[r2SCAN] Tl2InTaS5 (space group C2/m): mean atomic volume = 26 Å^3/atom
[r2SCAN] trigonal CoRu₃ (space group P3̄m1, trigonal): formation energy from the elements = 0.1 eV per atom
[r²SCAN+U] NaMo2O4 (space group C2/c): total magnetic moment per atom = 0.0 μB per atom
[r2SCAN] tetragonal GeSi₂O₂ (space group P4₂/mcm, tetragonal): formation energy from the elements = -1.5 eV per atom
[r²SCAN+rVV10] BiAl3O6 (space group C2/c): total magnetic moment per atom = 0.0 μB per atom
[GW (G0W0@r²SCAN)] rhombohedral S₆O₁₈ (space group R3̄, rhombohedral): calculated VBM–CBM gap = 9.7 eV
[SCAN] TiO2 (space group C2/c): calculated smallest direct gap = 4.07 eV [measured: TiO2 (anatase, I41/amd): smallest direct gap 3.5 eV]
[r2SCAN] rhombohedral Sr₃NiPd₈ (space group R3m, rhombohedral) (remark: the magnetic order is undecided): total magnetic moment per atom = 0.1 μB per atom
[r2SCAN] Li3NbO3 (space group P3): formation energy from the elements = -2.3 eV per atom
[r²SCAN+U] monoclinic La₂NiMnO₆ (space group P2₁/m, monoclinic): mean atomic volume = 12 Å^3/atom
[r²SCAN+rVV10] rhombohedral ZnSn₂Sb₂ (space group R3̄m, rhombohedral): formation energy from the elements = 0.0 eV per atom
[r2SCAN] trigonal CaMo₃P (space group P3̄m1, trigonal): mean atomic volume = 19 Å^3/atom